Relaxed structures from a DFT study of these cases:
- tetrakis(dimethylamido)hafnium adsorbed on a full inhibitor layer of benzotriazole (bound by benzotriazole + OH* → C6H4N3* + H2O; 4.2 per nm²) on amorphous HfO2 with 6.7 OH per nm²
- the reaction Hf(NMe2)4 → HfC8H24N4(H)* (in which the surface's O-H bond parts, with what it took from the surface in brackets; Hf(NMe2)4 = tetrakis(dimethylamido)hafnium) at a full inhibitor layer of benzotriazole (bound by benzotriazole + OH* → C6H4N3* + H2O; 4.2 per nm²) on amorphous HfO2 with 6.7 OH per nm²
- the reaction [C6H4N3]* + Hf(NMe2)4 → NMe2* + [C6H4N3]Hf(NMe2)3* (Hf(NMe2)4 = tetrakis(dimethylamido)hafnium) at a full inhibitor layer of benzotriazole (bound by benzotriazole + OH* → C6H4N3* + H2O; 4.2 per nm²) on amorphous HfO2 with 6.7 OH per nm²
- the reaction O-H* + Hf(NMe2)4 → O-Hf(NMe2)3* + HNMe2 (Hf(NMe2)4 = tetrakis(dimethylamido)hafnium) at a full inhibitor layer of benzotriazole (bound by benzotriazole + OH* → C6H4N3* + H2O; 4.2 per nm²) on amorphous HfO2 with 6.7 OH per nm²
- tetrakis(dimethylamido)hafnium adsorbed on a full inhibitor layer of benzotriazole (bound by benzotriazole + OH* → C6H4N3* + H2O; 4.2 per nm²), less one molecule per cell, on amorphous HfO2 with 6.7 OH per nm²
- the reaction Hf(NMe2)4 → HfC8H24N4(H)* (in which the surface's O-H bond parts, with what it took from the surface in brackets; Hf(NMe2)4 = tetrakis(dimethylamido)hafnium) at a full inhibitor layer of benzotriazole (bound by benzotriazole + OH* → C6H4N3* + H2O; 4.2 per nm²), less one molecule per cell, on amorphous HfO2 with 6.7 OH per nm²
- the reaction [C6H4N3]* + Hf(NMe2)4 → NMe2* + [C6H4N3]Hf(NMe2)3* (Hf(NMe2)4 = tetrakis(dimethylamido)hafnium) at a full inhibitor layer of benzotriazole (bound by benzotriazole + OH* → C6H4N3* + H2O; 4.2 per nm²), less one molecule per cell, on amorphous HfO2 with 6.7 OH per nm²
- the reaction O-H* + Hf(NMe2)4 → O-Hf(NMe2)3* + HNMe2 (Hf(NMe2)4 = tetrakis(dimethylamido)hafnium) at a full inhibitor layer of benzotriazole (bound by benzotriazole + OH* → C6H4N3* + H2O; 4.2 per nm²), less one molecule per cell, on amorphous HfO2 with 6.7 OH per nm²

They can include metastable forms and reference structures, such as a clean host or a free molecule. Learned potentials proposed many of the starting structures, and made any amorphous part.

A slab (C38H53Hf29N19O58), relaxed in r2SCAN+rVV10 with the first 49 atoms held:
197
Lattice="11.0452 0 0 -0.3012 10.8186 0 0 0 35" pbc="T T F"
H 3.936 6.808 6
O 4.147 7.473 6.655
H 0.503 1.544 7.021
H 2.618 3.776 7.005
O 1.034 0.885 7.479
O 1.971 3.436 7.627
H 6.892 8.544 7.691
O 1.544 9.102 7.87
O 9.528 8.735 8.066
Hf 3.057 7.979 8.209
H 4.377 10.627 8.22
O 2.018 6.307 8.3
O 4.565 9.685 8.312
O 6.901 8.257 8.61
Hf -0.088 9.996 8.559
O 10.165 4.413 8.75
Hf 2.333 1.742 8.914
O 4.261 1.958 8.916
Hf 1.026 4.792 8.981
H 6.879 6.044 8.958
O 9.872 0.572 9.287
O 6.962 5.309 9.578
O 7.571 2.533 9.751
Hf 8.725 8.243 9.782
O 1.72 0.124 9.932
Hf 5.617 9.168 10.042
O 1.548 3.061 10.13
Hf 8.717 4.309 10.109
O 3.958 7.954 10.117
Hf 5.618 2.347 10.356
O 9.403 6.454 10.389
O 10.53 9.066 10.431
O 5.564 0.263 10.567
Hf 8.797 1.012 10.78
O 7.66 9.826 10.836
O 0.983 5.385 10.872
O 5.046 4.194 10.951
O 6.887 7.56 10.973
O 9.74 2.813 11.216
Hf 6.206 5.764 11.69
O 1.466 8.172 11.661
Hf 0.733 10.249 11.7
Hf -0.152 6.857 11.828
Hf 0.517 3.438 11.92
O 7.726 4.499 11.956
O 4.279 2.079 12.061
O 6.846 1.814 12.203
Hf 3.387 7.977 12.179
O 5.192 9.052 12.168
O 9.961 0.186 12.255
O 1.025 1.47 12.339
O 4.171 6.138 12.361
O 2.831 10.211 12.557
Hf 5.162 0.323 12.665
O 10.309 5.067 12.65
Hf 7.366 8.7 12.742
Hf 4.034 3.959 12.789
O 9.366 8.104 12.782
O 2.083 4.049 13.173
O 6.727 6.884 13.442
O 6.665 10.44 13.527
Hf 7.429 3.198 13.58
O 5.799 4.361 13.604
O 0.431 9.907 13.684
Hf 10.783 1.067 13.963
O 0.383 6.952 13.967
O -0.011 3.132 14.089
O 8.866 1.787 14.245
O 2.971 8.164 14.224
O 4.391 0.377 14.618
Hf 2.278 10.118 14.622
O 3.825 3.039 14.72
O 8.272 4.788 14.72
Hf 10.346 5.148 14.662
Hf 10.158 8.59 14.735
O 7.885 8.683 14.915
Hf 7.944 0.217 15.115
O 1.611 1.147 15.083
O 6.553 1.857 15.079
Hf 1.837 3.211 15.14
Hf 7.513 6.596 15.242
O 9.601 10.531 15.322
O 1.162 5.106 15.54
O 9.478 6.819 15.645
Hf 1.933 7.017 15.572
O 0.867 8.735 15.845
O 3.685 6.044 15.944
Hf 4.795 1.843 16.007
N 10.129 3.83 16.577
N 3.271 9.829 16.638
N 0.101 2.97 16.769
O 5.686 3.622 16.856
H 6.652 3.689 16.891
O 6.306 6.33 16.901
O 3.167 3.212 17.076
N 7.247 0.041 17.19
N 3.69 0.176 17.304
Hf 4.402 5.123 17.412
N 3.098 8.794 17.407
N 9.173 3.721 17.467
N 6.333 0.942 17.647
H 8.942 8.783 17.629
H 6.669 6.662 17.737
N 1.562 6.433 17.793
C 10.817 2.244 17.863
H 2.659 2.978 17.866
H 1.307 0.735 18.074
C 9.581 2.746 18.329
N 0.389 6.522 18.341
C 7.36 10.146 18.275
N 2.4 5.58 18.433
C 8.324 9.145 18.442
C 0.423 1.186 18.502
C 3.236 10.671 18.617
C 3.07 9.269 18.686
N 6.155 0.856 18.926
C 0.4 5.674 19.407
N 5.233 5.756 19.355
C 6.639 10.657 19.374
C 9.021 2.274 19.521
C 1.679 5.077 19.48
N 4.993 4.468 19.647
C 10.903 0.728 19.672
H 3.617 1.725 19.702
C 8.501 8.668 19.724
C 3.487 0.652 19.763
H 8.095 2.683 19.908
H 9.258 7.913 19.894
C 2.881 8.624 19.917
H 2.765 7.551 19.984
N 6.095 6.351 20.142
C 9.716 1.29 20.191
H 9.43 5.75 20.203
H 0.03 10.729 20.204
C 10.426 5.335 20.302
C 1.973 4.14 20.482
H 2.95 3.687 20.567
C 5.747 4.203 20.738
C 6.801 10.137 20.662
C 7.738 9.14 20.813
C 3.269 0.011 20.96
C 2.825 9.426 21.035
H 9.328 0.909 21.128
C 6.439 5.401 21.054
H 5.393 2.122 21.245
C 10.726 4.411 21.277
C 0.96 3.828 21.365
H 0.316 8.474 21.427
C 5.898 3.042 21.51
H 6.216 10.51 21.493
H 7.901 8.707 21.793
H 3.198 0.593 21.874
H 9.957 4.102 21.972
H 2.639 8.972 22.001
H 1.147 3.094 22.142
H 3.788 5.649 22.131
C 7.3 5.462 22.16
H 0.625 6.958 22.279
H 7.829 6.374 22.409
H 10.075 7.706 22.378
C 0.11 7.925 22.357
H 4.817 7.893 22.404
C 6.749 3.124 22.591
H 0.25 10.584 22.728
C 7.437 4.317 22.913
H 6.902 2.251 23.215
C 3.715 5.63 23.228
H 2.893 4.96 23.49
C 4.585 7.848 23.478
N 0.537 8.652 23.537
H 4.651 5.198 23.61
H 9.908 9.939 23.614
C -0.036 9.974 23.6
H 8.089 4.324 23.779
N 3.479 6.955 23.763
H 4.36 8.87 23.808
H 5.503 7.528 23.998
H 10.044 6.044 24.173
H 10.586 4.382 24.461
H 0.296 10.494 24.501
Hf 1.793 7.577 24.729
C 10.523 5.389 24.905
N 0.779 5.891 25.264
H 1.602 4.021 25.824
H 9.856 5.314 25.78
C 1.448 5.036 26.223
H 4.391 8.811 26.255
N 2.302 8.692 26.352
H 2.437 5.434 26.478
H 0.24 8.692 26.78
C 3.567 9.11 26.906
H 3.615 10.202 27.033
H 0.881 4.938 27.161
C 1.186 9.044 27.209
H 1.098 10.133 27.337
H 3.745 8.663 27.897
H 1.277 8.598 28.211

A slab (C38H53Hf29N19O58), relaxed in r2SCAN+rVV10 with the first 49 atoms held:
197
Lattice="11.0452 0 0 -0.3012 10.8186 0 0 0 35" pbc="T T F"
H 3.936 6.808 6
O 4.147 7.473 6.655
H 0.503 1.544 7.021
H 2.618 3.776 7.005
O 1.034 0.885 7.479
O 1.971 3.436 7.627
H 6.892 8.544 7.691
O 1.544 9.102 7.87
O 9.528 8.735 8.066
Hf 3.057 7.979 8.209
H 4.377 10.627 8.22
O 2.018 6.307 8.3
O 4.565 9.685 8.312
O 6.901 8.257 8.61
Hf -0.088 9.996 8.559
O 10.165 4.413 8.75
Hf 2.333 1.742 8.914
O 4.261 1.958 8.916
Hf 1.026 4.792 8.981
H 6.879 6.044 8.958
O 9.872 0.572 9.287
O 6.962 5.309 9.578
O 7.571 2.533 9.751
Hf 8.725 8.243 9.782
O 1.72 0.124 9.932
Hf 5.617 9.168 10.042
O 1.548 3.061 10.13
Hf 8.717 4.309 10.109
O 3.958 7.954 10.117
Hf 5.618 2.347 10.356
O 9.403 6.454 10.389
O 10.53 9.066 10.431
O 5.564 0.263 10.567
Hf 8.797 1.012 10.78
O 7.66 9.826 10.836
O 0.983 5.385 10.872
O 5.046 4.194 10.951
O 6.887 7.56 10.973
O 9.74 2.813 11.216
Hf 6.206 5.764 11.69
O 1.466 8.172 11.661
Hf 0.733 10.249 11.7
Hf -0.152 6.857 11.828
Hf 0.517 3.438 11.92
O 7.726 4.499 11.956
O 4.279 2.079 12.061
O 6.846 1.814 12.203
Hf 3.387 7.977 12.179
O 5.192 9.052 12.168
O 9.961 0.185 12.255
O 1.025 1.47 12.339
O 4.17 6.138 12.361
O 10.308 5.067 12.649
O 2.832 10.212 12.559
Hf 5.16 0.323 12.666
Hf 7.366 8.702 12.741
Hf 4.034 3.959 12.788
O 9.366 8.103 12.781
O 2.082 4.049 13.173
O 6.727 6.885 13.442
O 6.663 10.44 13.528
Hf 7.428 3.198 13.579
O 5.799 4.361 13.604
O 0.433 9.907 13.685
Hf 10.784 1.067 13.963
O 0.384 6.95 13.966
O -0.011 3.132 14.089
O 8.867 1.787 14.243
O 2.973 8.165 14.225
O 4.392 0.376 14.622
Hf 2.279 10.118 14.627
O 3.824 3.038 14.719
O 8.271 4.789 14.719
Hf 10.345 5.147 14.661
Hf 10.159 8.592 14.734
O 7.886 8.684 14.913
Hf 7.945 0.217 15.114
O 1.61 1.147 15.085
O 6.555 1.859 15.08
Hf 1.837 3.211 15.141
Hf 7.514 6.598 15.24
O 9.602 10.531 15.322
O 1.16 5.105 15.54
O 9.479 6.82 15.643
Hf 1.929 7.014 15.566
O 0.87 8.734 15.845
O 3.683 6.053 15.946
Hf 4.798 1.849 16.009
N 10.126 3.829 16.574
N 3.264 9.846 16.655
N 0.097 2.971 16.77
O 5.686 3.63 16.853
H 6.651 3.696 16.891
O 6.307 6.337 16.899
O 3.165 3.228 17.077
N 7.253 0.042 17.189
N 3.69 0.201 17.308
Hf 4.406 5.136 17.415
N 3.099 8.82 17.437
N 9.172 3.731 17.469
H 8.955 8.786 17.617
N 6.341 0.942 17.65
H 6.669 6.669 17.735
N 1.562 6.439 17.79
C 10.816 2.256 17.873
H 2.657 2.997 17.866
H 1.304 0.746 18.093
C 9.581 2.763 18.338
N 0.385 6.517 18.333
C 7.379 10.152 18.273
N 2.41 5.609 18.446
C 8.346 9.152 18.435
C 0.423 1.203 18.52
C 3.243 10.711 18.625
C 3.079 9.309 18.71
N 6.174 0.86 18.932
C 0.406 5.688 19.413
N 5.236 5.777 19.355
C 6.666 10.665 19.377
C 9.027 2.306 19.538
C 1.696 5.117 19.503
N 5.009 4.483 19.634
C 10.909 0.761 19.7
H 3.628 1.777 19.691
C 8.536 8.681 19.717
C 3.498 0.704 19.763
H 8.102 2.719 19.924
H 9.296 7.928 19.883
C 2.895 8.677 19.948
H 2.777 7.604 20.024
C 9.724 1.33 20.217
H 9.429 5.738 20.193
N 6.07 6.381 20.164
H 0.038 10.768 20.239
C 10.432 5.345 20.307
C 2.005 4.215 20.532
H 2.989 3.783 20.634
C 5.743 4.222 20.739
C 6.844 10.152 20.665
C 7.785 9.158 20.812
C 3.286 0.075 20.967
C 6.409 5.429 21.078
C 2.842 9.49 21.058
H 9.342 0.962 21.161
H 5.412 2.132 21.222
C 10.745 4.448 21.304
C 0.993 3.901 21.418
H 0.403 8.379 21.43
C 5.897 3.058 21.505
H 6.269 10.53 21.502
H 7.962 8.733 21.793
H 3.217 0.667 21.874
H 9.977 4.136 22.001
H 2.653 9.051 22.03
H 1.194 3.195 22.216
C 7.249 5.495 22.199
H 0.648 6.878 22.324
H 10.125 7.689 22.388
C 0.169 7.864 22.373
H 7.759 6.412 22.466
H 4.655 7.528 22.467
C 6.724 3.145 22.604
H 3.869 5.143 22.671
H 0.428 10.524 22.666
C 7.389 4.346 22.947
H 6.876 2.272 23.227
C 4.464 7.616 23.547
N 0.617 8.606 23.534
C 0.106 9.955 23.552
H 10.05 9.973 23.557
C 3.744 5.339 23.746
H 8.024 4.356 23.825
H 4.206 8.662 23.751
H 10.12 5.912 24.035
N 3.413 6.725 24
H 2.95 4.685 24.114
H 5.413 7.408 24.066
H 4.686 5.052 24.236
H 0.455 10.487 24.44
H 10.528 4.315 24.677
Hf 1.725 7.494 24.839
C 10.418 5.379 24.941
N 0.597 5.921 25.479
H 9.588 5.449 25.663
H 4.379 8.584 26.337
N 2.29 8.658 26.404
H 1.209 4.154 26.475
C 1.017 5.219 26.676
H 0.228 8.878 26.778
C 3.58 9.006 26.948
H 3.723 10.097 26.99
H 1.942 5.65 27.075
C 1.196 9.178 27.201
H 1.204 10.278 27.24
H 0.258 5.271 27.472
H 3.706 8.627 27.974
H 1.227 8.81 28.237

A slab (C38H53Hf29N19O58), relaxed in r2SCAN+rVV10 with the first 49 atoms held:
197
Lattice="11.0452 0 0 -0.3012 10.8186 0 0 0 35" pbc="T T F"
H 3.936 6.808 6
O 4.147 7.473 6.655
H 0.503 1.544 7.021
H 2.618 3.776 7.005
O 1.034 0.885 7.479
O 1.971 3.436 7.627
H 6.892 8.544 7.691
O 1.544 9.102 7.87
O 9.528 8.735 8.066
Hf 3.057 7.979 8.209
H 4.377 10.627 8.22
O 2.018 6.307 8.3
O 4.565 9.685 8.312
O 6.901 8.257 8.61
Hf -0.088 9.996 8.559
O 10.165 4.413 8.75
Hf 2.333 1.742 8.914
O 4.261 1.958 8.916
Hf 1.026 4.792 8.981
H 6.879 6.044 8.958
O 9.872 0.572 9.287
O 6.962 5.309 9.578
O 7.571 2.533 9.751
Hf 8.725 8.243 9.782
O 1.72 0.124 9.932
Hf 5.617 9.168 10.042
O 1.548 3.061 10.13
Hf 8.717 4.309 10.109
O 3.958 7.954 10.117
Hf 5.618 2.347 10.356
O 9.403 6.454 10.389
O 10.53 9.066 10.431
O 5.564 0.263 10.567
Hf 8.797 1.012 10.78
O 7.66 9.826 10.836
O 0.983 5.385 10.872
O 5.046 4.194 10.951
O 6.887 7.56 10.973
O 9.74 2.813 11.216
Hf 6.206 5.764 11.69
O 1.466 8.172 11.661
Hf 0.733 10.249 11.7
Hf -0.152 6.857 11.828
Hf 0.517 3.438 11.92
O 7.726 4.499 11.956
O 4.279 2.079 12.061
O 6.846 1.814 12.203
Hf 3.387 7.977 12.179
O 5.192 9.052 12.168
O 9.959 0.186 12.256
O 1.024 1.47 12.339
O 4.171 6.138 12.361
O 2.831 10.211 12.556
Hf 5.163 0.324 12.666
O 10.309 5.067 12.652
Hf 7.368 8.7 12.74
Hf 4.035 3.959 12.789
O 9.366 8.103 12.781
O 2.084 4.048 13.172
O 6.729 6.883 13.441
O 6.666 10.44 13.526
Hf 7.429 3.198 13.58
O 5.8 4.363 13.604
O 0.429 9.907 13.684
Hf 10.782 1.067 13.964
O 0.383 6.951 13.968
O -0.01 3.132 14.09
O 8.866 1.787 14.246
O 2.971 8.165 14.223
O 4.391 0.375 14.62
Hf 2.276 10.119 14.62
O 3.828 3.038 14.719
O 8.273 4.785 14.723
Hf 10.347 5.147 14.664
Hf 10.159 8.59 14.736
O 7.884 8.682 14.915
Hf 7.943 0.215 15.115
O 1.612 1.147 15.083
O 6.551 1.857 15.077
Hf 1.84 3.212 15.139
Hf 7.514 6.596 15.24
O 9.6 10.53 15.322
O 1.163 5.106 15.539
O 9.479 6.818 15.646
Hf 1.934 7.018 15.572
O 0.866 8.735 15.844
O 3.683 6.038 15.934
Hf 4.795 1.842 16.01
N 10.137 3.823 16.584
N 3.257 9.834 16.637
N 0.118 2.973 16.768
O 5.69 3.622 16.856
H 6.656 3.686 16.894
O 6.305 6.332 16.896
O 3.172 3.205 17.075
N 7.233 0.035 17.185
N 3.691 0.169 17.321
Hf 4.404 5.122 17.404
N 3.117 8.782 17.388
N 9.189 3.704 17.483
N 6.338 0.953 17.647
H 8.909 8.757 17.611
H 6.65 6.69 17.729
N 1.561 6.433 17.794
C 10.851 2.242 17.864
H 2.666 2.97 17.865
H 1.362 0.753 18.056
C 9.613 2.73 18.34
C 7.356 10.147 18.27
N 2.397 5.569 18.42
N 0.394 6.527 18.355
C 8.311 9.137 18.431
C 0.476 1.189 18.492
C 3.276 10.635 18.632
C 3.132 9.23 18.676
N 6.18 0.883 18.93
N 5.221 5.789 19.339
C 0.409 5.671 19.415
C 6.66 10.68 19.376
C 9.07 2.247 19.535
C 1.684 5.063 19.47
N 4.99 4.503 19.647
C 10.971 0.722 19.666
C 8.507 8.674 19.715
C 3.549 0.588 19.799
H 3.643 1.665 19.759
H 8.143 2.644 19.932
H 2.938 7.475 19.938
H 9.26 7.913 19.88
C 3.024 8.553 19.898
N 6.068 6.406 20.127
C 9.782 1.268 20.195
H 9.45 5.764 20.238
H 0.112 10.727 20.191
C 10.442 5.336 20.32
H 2.954 3.654 20.531
C 1.979 4.113 20.458
C 6.842 10.174 20.666
C 5.734 4.261 20.75
C 7.77 9.168 20.812
C 3.022 9.32 21.041
C 3.111 10.73 20.99
H 9.407 0.88 21.134
C 6.412 5.472 21.056
H 5.403 2.182 21.277
C 0.972 3.8 21.35
C 10.744 4.4 21.284
H 0.338 8.491 21.36
C 5.894 3.111 21.537
H 6.28 10.566 21.505
H 7.951 8.749 21.796
H 3.371 0.472 21.918
H 3.738 6.41 21.876
H 9.979 4.092 21.986
H 2.93 8.834 22.007
H 1.162 3.056 22.116
C 7.263 5.555 22.167
H 0.668 7.004 22.252
H 10.095 7.695 22.287
C 0.121 7.953 22.294
H 7.782 6.475 22.409
C 6.732 3.217 22.625
H 0.144 10.623 22.621
C 7.405 4.422 22.937
H 2.491 5.673 22.896
C 3.487 6.126 22.91
H 5.195 8.17 22.872
H 4.199 5.339 23.208
H 6.89 2.353 23.261
N 0.481 8.715 23.472
H 9.797 9.931 23.463
C -0.15 10.013 23.49
H 8.051 4.448 23.808
N 3.534 7.259 23.815
C 4.86 7.833 23.867
H 5.602 7.101 24.221
H 0.119 10.561 24.396
H 10.513 4.843 24.451
H 4.888 8.69 24.545
H 2.871 10.307 24.638
H 9.989 6.516 24.724
Hf 1.796 7.822 24.745
C 10.572 5.695 25.148
H 1.674 4.136 25.22
N 0.897 6.102 25.367
C 2.8 10.335 25.736
C 1.699 5.012 25.888
H 2.497 0.4 25.99
H 2.746 5.314 25.992
H 10.086 5.382 26.085
H 3.817 10.504 26.12
N 2.215 9.11 26.245
H 1.346 4.681 26.875
C 2.084 9.11 27.682
H 1.643 8.171 28.02
H 1.44 9.931 28.03
H 3.058 9.23 28.178

A slab (C30H29Hf28N15O58), relaxed in r2SCAN+rVV10 with the first 49 atoms held:
160
Lattice="11.0452 0 0 -0.3012 10.8186 0 0 0 32.5" pbc="T T F"
H 3.936 6.808 6
O 4.147 7.473 6.655
H 0.503 1.544 7.021
H 2.618 3.776 7.005
O 1.034 0.885 7.479
O 1.971 3.436 7.627
H 6.892 8.544 7.691
O 1.544 9.102 7.869
O 9.528 8.735 8.066
Hf 3.057 7.979 8.209
H 4.377 10.627 8.22
O 2.018 6.307 8.3
O 4.565 9.685 8.312
O 6.901 8.257 8.61
Hf -0.088 9.996 8.559
O 10.165 4.413 8.75
Hf 2.333 1.742 8.914
O 4.261 1.958 8.916
Hf 1.026 4.792 8.981
H 6.879 6.044 8.958
O 9.872 0.572 9.287
O 6.962 5.309 9.578
O 7.571 2.533 9.751
Hf 8.725 8.243 9.782
O 1.72 0.124 9.932
Hf 5.617 9.168 10.042
O 1.548 3.061 10.13
Hf 8.717 4.309 10.109
O 3.958 7.954 10.117
Hf 5.618 2.347 10.356
O 9.403 6.454 10.389
O 10.53 9.066 10.431
O 5.564 0.263 10.567
Hf 8.797 1.012 10.78
O 7.66 9.826 10.836
O 0.983 5.385 10.872
O 5.046 4.194 10.951
O 6.887 7.56 10.973
O 9.74 2.813 11.216
Hf 6.206 5.764 11.69
O 1.466 8.172 11.661
Hf 0.733 10.249 11.7
Hf -0.152 6.857 11.828
Hf 0.517 3.438 11.92
O 7.726 4.499 11.956
O 4.279 2.079 12.061
O 6.846 1.814 12.203
Hf 3.387 7.977 12.179
O 5.192 9.052 12.168
O 9.96 0.186 12.256
O 1.024 1.47 12.339
O 4.171 6.138 12.36
O 10.31 5.066 12.65
O 2.832 10.212 12.558
Hf 5.158 0.323 12.667
Hf 7.366 8.702 12.74
Hf 4.035 3.959 12.79
O 9.366 8.103 12.78
O 2.084 4.047 13.172
O 6.728 6.884 13.441
O 6.662 10.44 13.526
Hf 7.427 3.198 13.58
O 5.799 4.363 13.605
O 0.431 9.907 13.683
Hf 10.784 1.068 13.964
O 0.383 6.952 13.966
O -0.009 3.132 14.092
O 8.866 1.789 14.244
O 2.971 8.165 14.224
O 4.392 0.37 14.626
Hf 2.275 10.115 14.626
O 3.827 3.032 14.719
O 8.274 4.787 14.72
Hf 10.348 5.148 14.662
Hf 10.159 8.591 14.734
O 7.886 8.684 14.913
Hf 7.945 0.219 15.111
O 1.612 1.146 15.085
O 6.55 1.858 15.079
Hf 1.84 3.21 15.141
Hf 7.517 6.596 15.238
O 9.601 10.531 15.319
O 1.165 5.106 15.535
O 9.481 6.819 15.645
Hf 1.933 7.016 15.574
O 0.866 8.737 15.843
O 3.683 6.04 15.933
Hf 4.794 1.839 16.013
N 10.139 3.839 16.58
N 3.252 9.832 16.651
N 0.108 2.978 16.778
O 5.685 3.622 16.853
H 6.65 3.693 16.883
O 6.308 6.327 16.893
O 3.171 3.207 17.075
N 7.262 0.058 17.185
N 3.69 0.166 17.333
Hf 4.405 5.127 17.406
N 3.101 8.782 17.403
N 9.202 3.77 17.494
H 9.01 8.848 17.593
N 6.342 0.946 17.653
H 6.671 6.649 17.732
N 1.558 6.432 17.791
C 10.844 2.294 17.905
H 2.664 2.975 17.865
H 1.334 0.787 18.142
C 7.422 10.19 18.268
C 9.621 2.821 18.38
N 2.398 5.576 18.423
N 0.41 6.567 18.381
C 8.411 9.211 18.419
C 0.458 1.255 18.569
C 3.268 10.635 18.645
C 3.108 9.232 18.691
N 6.2 0.876 18.938
N 5.203 5.825 19.339
C 6.722 10.702 19.379
C 1.708 5.122 19.512
C 0.444 5.754 19.474
C 9.081 2.392 19.596
N 5.004 4.526 19.621
C 8.638 8.757 19.701
C 3.542 0.59 19.811
C 10.959 0.844 19.767
H 3.655 1.666 19.772
H 9.422 8.027 19.855
C 2.97 8.558 19.914
H 8.162 2.815 19.984
H 2.875 7.483 19.959
N 6 6.455 20.165
H 0.396 0.045 20.32
C 9.783 1.427 20.286
C 10.508 5.49 20.435
H 9.523 5.935 20.37
C 2.021 4.215 20.534
H 2.983 3.727 20.588
C 5.719 4.29 20.744
C 6.939 10.207 20.669
C 7.902 9.232 20.807
C 3.074 10.739 21.001
C 6.345 5.517 21.09
C 2.954 9.331 21.053
H 9.409 1.08 21.24
H 5.451 2.189 21.214
C 10.828 4.596 21.432
C 5.901 3.129 21.508
C 1.045 3.97 21.477
H 6.379 10.588 21.514
H 8.114 8.827 21.789
H 3.333 0.485 21.926
H 2.838 8.851 22.017
H 10.084 4.341 22.177
C 7.171 5.605 22.22
H 1.248 3.26 22.271
H 7.653 6.536 22.489
C 6.714 3.239 22.614
C 7.339 4.459 22.965
H 6.892 2.366 23.232
H 7.968 4.485 23.848
